DFT results

PBE predicts that Sc2PBr (P4/mmm) (pressurized to 12 GPa) has an electronic density of states near the Fermi level (within about 0.2 eV) of 1.106 states/eV per atom and a mean magnitude of the group velocity on the Fermi surface of 2.876 10⁵ m/s. PBEsol predicts that Bi2CSe (Cm) has an electronic density of states near the Fermi level (within about 0.2 eV) of 0.116 states/eV per atom. PBE predicts that Li2MnFeO4 (I-4m2) (-1% uniaxial strain along [110]) has an electronic density of states near the Fermi level (within about 0.2 eV) of 0.474 states/eV per atom, an electron spin polarization in an energy window around EF of -45.52 %, a maximum site-projected spin moment of 3.728 μB, an elastic strain energy of 0.800 meV atom⁻¹ and a uniaxial stress (+ tensile, − compressive) of -2.238 GPa. PBEsol gives Sr2TiNbO6 (Fm-3m) (+1% uniaxial strain parallel to [110]) an electronic density of states near the Fermi level (within about 0.2 eV) of 0.205 states/eV per atom, an elastic strain energy of 0.907 meV atom⁻¹ and a uniaxial stress (+ tensile, − compressive) of 2.421 GPa. optB88-vdW predicts that WPtS4 (P-6m2) (pressurized to 1.5 GPa) has an electronic density of states near the Fermi level (within about 0.2 eV) of 0.526 states/eV per atom. r2SCAN predicts that L11 silver antimony telluride has an electronic density of states near the Fermi level (within about 0.2 eV) of 0.195 states/eV per atom and an E − E(P4/mmm) of -57.82 meV atom⁻¹. PBE predicts that selenium (C2/m) (remark: doubtful) has an electronic density of states near the Fermi level (within about 0.2 eV) of 0.171 states/eV per atom. PBE+D3 predicts that cupric oxide (P42/mmc) has an electronic density of states near the Fermi level (within about 0.2 eV) of 0.554 states/eV per atom and a mean magnitude of the group velocity on the Fermi surface of 2.983 10⁵ m/s. r2SCAN predicts that CaZrPd4P4 (C2/m) (+0.5% biaxial strain in the (100) plane) has an electronic density of states near the Fermi level (within about 0.2 eV) of 0.307 states/eV per atom, an elastic strain energy of 0.346 meV atom⁻¹ and an average in-plane stress (tensile positive) of 0.768 GPa. PBE predicts that PbGe (P-3m1) has an electronic density of states near the Fermi level (within about 0.2 eV) of 0.552 states/eV per atom and a mean magnitude of the group velocity on the Fermi surface of 7.280 10⁵ m/s. PBE gives Y3Si2I (P-3m1) an electronic density of states near the Fermi level (within about 0.2 eV) of 0.315 states/eV per atom. LDA predicts that La3Ni2B2N3 (I4/mmm) (under biaxial strain of -2.4% in the (001) plane) has an electronic density of states near the Fermi level (within about 0.2 eV) of 0.457 states/eV per atom, an elastic strain energy of 14.51 meV atom⁻¹ and an average in-plane stress (tensile positive) of -7.114 GPa. LDA predicts that FeCoB2 (Pmn21) (+3% biaxial strain in the (001) plane) has an electronic density of states near the Fermi level (within about 0.2 eV) of 0.691 states/eV per atom, an electron spin polarization in an energy window around EF of -68.53 % and a maximum site-projected spin moment of 1.076 μB. r2SCAN gives WTeS6 (R-3) an electronic density of states near the Fermi level (within about 0.2 eV) of 0.463 states/eV per atom. TPSS predicts that antiperovskite Cr3GaN (-1.5% uniaxial strain parallel to [111]) has an electronic density of states near the Fermi level (within about 0.2 eV) of 1.003 states/eV per atom. RPBE gives TiNbN2 (P-6m2) an electronic density of states near the Fermi level (within about 0.2 eV) of 0.462 states/eV per atom and a mean magnitude of the group velocity on the Fermi surface of 3.672 10⁵ m/s.